With MACE-MPA-0 (machine-learned potential), we obtain for Mg4Au4Cd3Ga in No. 215 a volume of 22.6 Å³/atom.
With rev-vdW-DF2, we obtain for Ir2ZnAl in P4/mmm (remark: without LO-TO splitting) a top optical phonon of 351 cm-1.
With DFT (PBEsol), we obtain for RbGaBrCl2 in P1 a mean electronic relative permittivity of 2.812 and a long-wavelength refractive index (mean over directions) of 1.677.
With DFT (PBEsol), we obtain for In3Al2P5 in No. 119 (+2% biaxial strain in the (001) plane) a lowest optical phonon at the zone centre (negative if imaginary) of 57.22 cm⁻¹.
With AM05, we obtain for HfZr2 in No. 191 (-1.5% biaxial strain in the (0001) plane, other dimensions held) a lowest optical phonon at the zone centre (negative if imaginary) of 84.98 cm⁻¹.
Calculations on NaMnSb in P4/nmm (-0.5% uniaxial strain along [100]) with HSE06 hybrid DFT yield a net moment of 0.00 μB/atom.
Calculations on ZrVI6 in P-31m (at 4 GPa) with PET-OMat-S+D3(BJ) (machine-learned potential) (remark: not the ground state; without LO-TO splitting) yield a top optical phonon of 238 cm-1.
Calculations on W3TiRh2 in No. 42 with r2SCAN+SOC yield a density of states within about 0.2 eV of the Fermi level of 0.806 states/eV per atom.
Calculations on HfAgGa in No. 38 with HSE06 hybrid DFT yield an energy of formation of -0.27 eV/atom.
Calculations on Cu2ZrP2 in No. 164 (+4.5% uniaxial strain along [0001], other dimensions held) with DFT (PBEsol) yield a density of states within about 0.2 eV of the Fermi level of 0.170 states/eV per atom, an energy relative to the unstrained cell of 21.42 meV/atom and a uniaxial stress, positive in tension of 9.720 GPa.
With HSE06 hybrid DFT, we obtain for Ag6AsPS8 in No. 6 (-2.4% uniaxial strain along [100], other dimensions held) a mean distance to the nearest neighbour of 2.269 Å, a shortest distance from S to its first shell of neighbours of 2.042 Å and a longest distance from S to its first shell of neighbours of 2.592 Å.
With DFT (PBEsol), we obtain for Ag2B2Te2SSe in No. 5 a hole mass (harmonic mean over directions) of 0.360 m_e and a highest zone-centre vibration of the computed cell of 631.9 cm⁻¹.